First-principles data

Q: What does HSE06-D3(BJ)//r2SCAN+rVV10 give for the etch step (*Si)SiF3 + H2O(g) → *SiH + SiF3(OH)(g) (H2O breaking the last Si-Si back bond; once the site has reacted with 2 F2) on Si(110), with one F on each top Si atom (1.25 nm² cell) (remark: r2SCAN+rVV10 missed its lab check on barriers; may include the relief of strain in an etched pit)?
A: The reverse barrier height measured from the adsorbed product state is 3.19 eV.

Q: What does rev-vdW-DF2//r2SCAN+rVV10 give for the reaction O-InEt2* + H2O → O-InEt(OH)* + C2H6 (co-reactant's ligand exchange; following O-H* + InEt3 → O-InEt2* + C2H6; the grafted In is bonded to one O and one OH of the surface) on hydroxylated wurtzite ZnO(0001), with 5.6 bridging OH per nm² (1.08 nm² cell) (remark: r2SCAN+rVV10 missed its lab check on barriers; a higher saddle may lie on the way; the barrier may be largely the molecule's release from another site; the polar slab has an unscreened field; the saddle covers only a later part of the step; the saddle covers only part of the step)?
A: The activation energy of the reverse reaction starting from the adsorbed products is 1.48 eV.